Simulation summary

tetragonal Cu6RuPdN2 [P4/mmm]
functional: SevenNet-l3i5 (machine-learned potential)
enthalpy of formation: 0.33 eV/atom